Crystal  Space group  Functional  Remark  Result
R-3m KSmS2(10-14) on P63/mmc MoTe2(0001), fit 2  -  r2SCAN+rVV10 with HSE06 band edges  4f levels left out  hole barrier from KSmS2 into MoTe2 -0.458 eV; electron barrier from MoTe2 into KSmS2 1.42 eV
Cu2CdSnTe4 (001) [I-42m] on top of MgRh2O4 (100) [Fd-3m]  -  r2SCAN+rVV10  -  interfacial work of separation 1.60 J/m2; smallest cross-interface atomic separation 1.86 Å; potential step due to the interface dipole -0.907 eV
vertical W0.25Mo0.75S2/ZrS2 heterostructure of monolayers  -  r2SCAN+rVV10 with HSE06 band edges  -  electron barrier from ZrS2 into W0.25Mo0.75S2 0.868 eV
CsLaCdSe3  Cmcm, orthorhombic  r2SCAN+rVV10  -  bulk modulus K 24 GPa
I4/mmm In(101) on P4/mmm TiAl(101)  -  r2SCAN+rVV10  -  interfacial work of separation 2.09 J/m2; smallest cross-interface atomic separation 2.73 Å; junction contact potential -0.423 eV
monolayer ZrSe2/Cd (0001)  -  r2SCAN+rVV10 with HSE06 band edges  this method failed a lab check: a barrier's change between two contacts, against spectra  n-type Schottky barrier height 0.211 eV; p-type Schottky barrier height 0.832 eV
WSe2 (0001) [P63/mmc] on top of MoSe2 (0001) [P63/mmc], fit 2  -  r2SCAN+rVV10  -  interfacial work of separation 0.319 J/m2; smallest cross-interface atomic separation 3.51 Å; potential step due to the interface dipole -0.0289 eV
Cr2Mn3Ga  P-3m1, trigonal  r²SCAN  -  net magnetization 0.8 μ_B/atom
Ir (001)/polar orthorhombic hafnia-type ZrO2 (210) interface  -  r2SCAN+rVV10 with HSE06 band edges  -  n-type Schottky barrier height 2.73 eV
La (0001) [P63/mmc] on top of ZnSnF6 (01-12) [R-3]  -  r2SCAN+rVV10  this method failed a lab check: work of separation  interfacial work of separation 6.61 J/m2
Fm-3m LuS(100) on Cc Ga2Se3(010)  -  r2SCAN+rVV10  -  smallest cross-interface atomic separation 2.79 Å; potential step due to the interface dipole -1.57 eV
ZnSe (100) [F-43m]/CaAl4O7 (100) [C2/c] junction  -  r2SCAN+rVV10 with HSE06 band edges  -  hole barrier from ZnSe into CaAl4O7 2.50 eV; electron barrier from CaAl4O7 into ZnSe -1.04 eV
CaAuIn  Pnma  r²SCAN  -  computed energy band gap 0.0 eV
P4/mbm Hf3Si2(110) on Fm-3m ZrO2(110)  -  r2SCAN+rVV10 with HSE06 band edges  this method failed a lab check: a barrier's change between two metals on one substrate  n-type Schottky barrier height 0.614 eV; p-type Schottky barrier height 4.38 eV
Nb2CP  P63/mmc  PBEsol  -  shear elastic modulus 152 GPa; Young's modulus E 378 GPa
monolayer SnO on W(110)  -  r2SCAN+rVV10 with HSE06 band edges  the sheet didn't stay whole; this method failed a lab check: a barrier's change between two contacts, against spectra  n-type Schottky barrier height 1.79 eV; p-type Schottky barrier height 2.20 eV
Si0.59375Ge0.40625/Si on Ge(001)  -  HSE06 + spin-orbit coupling  -  electron barrier from Si0.59375Ge0.40625 into Si -0.341 eV; hole barrier from Si0.59375Ge0.40625 into Si 0.195 eV; computed Eg(Si0.59375Ge0.40625) 0.614 eV; computed Eg(Si) 0.469 eV
CaF2 (110) [Fm-3m]/Bi2GeO5 (100) [Cmc21] junction  -  r2SCAN+rVV10 with HSE06 band edges  -  hole barrier from CaF2 into Bi2GeO5 -2.59 eV; electron barrier from Bi2GeO5 into CaF2 3.37 eV
Ru (0001) [P63/mmc] on top of SbI3 (0001) [R-3]  -  r2SCAN+rVV10  this method failed a lab check: work of separation  interfacial work of separation 1.50 J/m2
Ni (100) [Fm-3m] on top of RuSi (100) [P213]  -  r2SCAN+rVV10  -  smallest cross-interface atomic separation 2.25 Å; potential step due to the interface dipole 0.480 eV
Fm-3m TiN(100) on Fm-3m Rb2Te(111)  -  r2SCAN+rVV10 with HSE06 band edges  this method failed a lab check: a barrier's change between two metals on one substrate  n-type Schottky barrier height 0.391 eV; p-type Schottky barrier height 2.13 eV
GaP (110) [F-43m] on top of MgTiO3 (01-12) [R-3]  -  r2SCAN+rVV10  -  interfacial work of separation 0.586 J/m2; smallest cross-interface atomic separation 1.93 Å; potential step due to the interface dipole 0.986 eV
vertical WS2/MoSi2N4 heterostructure of monolayers  -  r2SCAN+rVV10  -  binding energy between the layers 19.6 meV Å⁻²; interlayer separation 3.30 Å; interface dipole barrier 0.121 eV
MnPt (110) [P4/mmm] on top of ScGe2 (010) [Cmcm]  -  r2SCAN+rVV10  -  interfacial work of separation 3.72 J/m2; smallest cross-interface atomic separation 2.66 Å; junction contact potential -0.521 eV